Simulation summary

Crystal & Space group & System & Method & Remark & Energy of formation [eV] \\
\hline
hexagonal V$_{5}$P$_{3}$N & P6$_{3}$/mcm & neutral vanadium vacancy defect ($\mathrm{Va_{V}}$) (8-fold site), 36-site supercell, all Δμ = 0 relative to the elemental phases & hybrid DFT (HSE06) & doubtful: it includes the strain energy of another functional's geometry & 0.83 \\